When hexagonal NiPd5 (P-62m) is calculated with r²SCAN, the E_form is 0.04 eV/atom.

We ran r²SCAN+rVV10 on Pd(SO4)2·2H2O (P21/c) and found that its E_form is -1.12 eV/atom.

When tetragonal TiTa3Mo4 (P4/mmm) is calculated with r²SCAN, the E_form is -0.15 eV/atom.

We ran r²SCAN on Mg5Pd2In5 (C2/m) and found that its E_form is -0.29 eV/atom.

We ran r²SCAN on ZrAuZn (P-62m) and found that its E_form is -0.53 eV/atom.

We ran r²SCAN on monoclinic LiGeSbO5 (C2/c) and found that its E_form is -1.82 eV/atom.

We ran r²SCAN on Sc2FeRhGa4 (Amm2) and found that its E_form is -0.60 eV/atom.

When orthorhombic Ba2Sb2S5 (Ima2) is calculated with r²SCAN+rVV10, the E_form is -1.25 eV/atom.

We ran r²SCAN on orthorhombic CaZr2S4 (Cmcm) and found that its E_form is -1.97 eV/atom.

When monoclinic TlIBr4 (C2/c) is calculated with r²SCAN+rVV10, the E_form is -0.36 eV/atom.

We ran r²SCAN+rVV10 on rhombohedral C21H30AuF6Sb (R3) and found that its E_form is -0.36 eV/atom.

We ran r²SCAN on Ti3TaW (C2/m) and found that its E_form is 0.02 eV/atom.

When monoclinic KNa5Br6 (C2/m) is calculated with r²SCAN+rVV10, the E_form is -1.82 eV/atom.

When Fe2Pt6Au (C2/m) is calculated with r²SCAN, the E_form is -0.19 eV/atom.

When cubic YAgZnIn (F-43m) is calculated with r²SCAN, the E_form is -0.39 eV/atom.

When tetragonal MoGa (P4/nmm) is calculated with r²SCAN, the E_form is -0.08 eV/atom.

When monoclinic PbMg(SO4)2 (C2/m) is calculated with r²SCAN, the E_form is -1.86 eV/atom.

When orthorhombic Y2IrPtGa4 (Amm2) is calculated with r²SCAN, the E_form is -0.93 eV/atom.

We ran r²SCAN on monoclinic La2Al2Ge2C (C2/m) and found that its E_form is -0.64 eV/atom.

When monoclinic Y2Ti4Si3N3 (C2/c) is calculated with r²SCAN, the E_form is -1.30 eV/atom.

We ran r²SCAN+rVV10 on monoclinic C15H18Br3ClO3 (C2) and found that its E_form is -0.16 eV/atom.

When NaReCl6 (C2/m) is calculated with r²SCAN+rVV10, the E_form is -1.16 eV/atom.

We ran r²SCAN on U2Pt2In (P4/mbm) and found that its E_form is -0.80 eV/atom.

We ran r²SCAN+rVV10 on trigonal KTmCdBr6 (P-31c) and found that its E_form is -1.73 eV/atom.